formula; space group; case; functional; remark; result
the reaction CH3CHNCH3* → CH3CNCH3* + H* on Ni/Si-terminated NiSi(010) (axes b < a < c); -; -; optB88-vdW//rev-vdW-DF2; the same calculation in rev-vdW-DF2 missed its lab check; "activation barrier from the adsorbed reactant 0.75 eV; energy of the transition state relative to the gas-phase reactant -1.48 eV"
lithium metatantalate (LiTaO3); R3c; (10-11)-oriented surface, LiNbO3-type structure, 16.9 Å slab, relaxed in the 1×1 cell, a corrugated cut whose sides interlock by 0.60 Å, with O outermost on both sides, on one of the slab's two faces, for the outermost Li atom; r2SCAN meta-GGA; "may depend on the slab's thickness; the slab may have begun to change phase, so it may depend on the thickness"; "outward displacement from the bulk site 0.62 Å; lateral displacement from the bulk site 1.40 Å; Bader charge 0.91 e; shortest Li-O distance 1.796 Å"
Mo3Si; Pm-3n; Co on Mo's site; optB86b-vdW on r2SCAN geometries; -; magnetic moment of Co 0 μB
vacancy-compensated Gd-doped Pca2₁ HfO2, Gd on 6.25% of cation sites and vacancies on 1.56% of O sites; -; (111) film at -1% biaxial strain, one quasi-random Hf30Gd2O63 cell, uniform polarization reversal through the tetragonal structure; r2SCAN+rVV10; -; "mean travel of the anions relative to the cations 0.550 Å; effective charge of an anion over its travel -1.95 e"
CH2C(C)CH* → CH2CC* + CH* on D0₂₃ ZrAl3(110) (Al-terminated); -; -; optB88-vdW//rev-vdW-DF2; the same calculation in rev-vdW-DF2 missed its lab check; activation barrier from the adsorbed reactant 1.49 eV
amorphous 1:3:2 indium-gallium-zinc oxide; -; "O atom (bonded to 1 In, 1 Ga and 1 Zn; 3.22 Å from the defect) at interstitial H (charge -1; as H on metal; nearest metals Zn at 1.8 Å, In at 2.0 Å, Zn at 2.0 Å, Ga at 3.1 Å and Zn at 3.6 Å)"; r2SCAN meta-GGA; "not checked against measurements; a learned potential made the glass; usually not the lowest form at this charge; includes a lasting rearrangement of the glass; without the cell's charged background, about 0.2 eV higher per unit of positive charge; with the core hole its sign may differ"; "initial-state O 1s binding-energy shift (relative to its element's mean in the defect-free film) -0.17 eV; initial-state O 1s binding-energy shift (relative to the same atom without the defect) -0.03 eV"
monoclinic hafnium dioxide; -; Fe(i), net spin 3 μB at charge +1 and 2 μB at charge 0; HISS; such values missed their lab check; vertical photoionization energy (electron release from charge 0) 2.35 eV
bixbyite indium sesquioxide; Ia-3; F(i)–Hf(In) complex, charge +1, spin 1/2, on the In site with 6 O at a mean 2.19 Å, about C1 symmetry, nucleus: In with 6 O at 2.11 to 2.24 Å, 4.61 Å from the atom with the most spin; r2SCAN on HSE06 geometries; a lower, rearranged state exists; "quadrupole coupling eQVzz/h of ¹¹⁵In 103 MHz; net spin on the atom (in its Voronoi cell) 0.001 electrons"
an extra F atom in amorphous Al60Ti40; -; in one cell, at the highest saddle of the easiest endless path, with nearby atoms Al 2.01, Al 2.04, Ti 2.06, Ti 2.26, Ti 2.30 Å away; r2SCAN meta-GGA; "a learned potential made the glass; no mode is imaginary here, as the unstable one also moves the host"; "vibrational frequency of F in the fixed host (lowest of three modes) 181 cm⁻¹; vibrational frequency of F in the fixed host (middle of three modes) 192 cm⁻¹; vibrational frequency of F in the fixed host (highest of three modes) 326 cm⁻¹"
elementary step Ir(CH2CHCH2)(CH2CHCH)* + * → Ir(CH2CHCH2)* + CH2CHCH* on Ir(100); -; -; harmonic transition-state theory on r2SCAN+rVV10//rev-vdW-DF2; the same calculation in rev-vdW-DF2 missed its lab check on barriers; "log10 of the forward rate constant in s⁻¹ (200 °C) 8.9; log10 of the forward rate constant in s⁻¹ (300 °C) 9.6; log10 of the forward rate constant in s⁻¹ (400 °C) 10.2; log10 of the backward rate constant in s⁻¹ (300 °C, per site at unit coverages) 6.5"
chromium at the coincidence-lattice interface of rhodium (111) with the titanium-terminated (111) face of TiN; -; one solute atom per 1.00 nm², matched at 16:13 surface cells, rotated by 13.9°, TiN strained by -0.4% and -0.4%; RPBE; "not checked against measurements; an idealized interface, with no sites tried inside the TiN"; segregation energy from a substitutional site in bulk Rh (negative if bound) (most stable site) 0.13 eV
Si; Fd-3m; interstitial V at the 90° Shockley partial, Burgers vector 1/6⟨112⟩, line along ⟨110⟩, glide plane (111), core structure: glide set, with the double-period reconstruction, one defect per 15.4 Å of line; r2SCAN meta-GGA; not checked against measurements; "transition level above the bulk valence band (+1/0, at the core) 0.55 eV; transition level above the bulk valence band (+2/+1, in the bulk) 0.21 eV; transition level above the bulk valence band (+1/0, in the bulk) 0.57 eV"
hexagonal lanthanum(III) oxide; P-3m1; Fe(La); r2SCAN with HSE06 band edges; "less sure for a partly filled d or f shell; r2SCAN misplaces the host's 4f levels; a charge may not be stable; the host's gap may be too narrow; this method missed its lab check"; "transition level above valence band (+3/+2) 0.87 eV; transition level below conduction band (+3/+2) 4.42 eV; transition level above valence band (+2/+1) 0.98 eV; transition level below conduction band (+2/+1) 4.30 eV; transition level above valence band (+1/0) 0.98 eV; transition level below conduction band (+1/0) 4.30 eV"
hafnium diboride (HfB2); P6/mmm; neutral V(Hf), removed Hf referred to the pure element; r2SCAN+rVV10 on rescaled r2SCAN geometries; not checked against measurements; formation energy 4.9 eV
transition state of the gas-phase protolysis Ni(CH2CHCH2)Cp + CH3C(O)OH → Ni(CH2CHCH2)(CH3C(O)O) + CpH; -; singlet path; ωB97X-D3(BJ); -; "H-C distance (forming bond) 1.41 Å; H-C Mayer bond order (forming bond) 0.48"
amorphous Si3N4 with 4.3 NH2 and 4.3 NH per nm²; -; "band of the antisymmetric N-H stretch of NH2 bonded to Si (the higher in wavenumber of 2 such; one mode per cell) at the reacting site after the step N-H* + SiMe3(NMe2) → N-SiMe3* + HNMe2, 1.2 nm² cell"; r2SCAN+rVV10; "one small patch, and a learned potential made the glass; the product may have lower forms"; "mean length of the stretching bonds 1.012 Å; Cartesian force constant between the bond's two atoms (along the bond) 41.7 eV/Å²"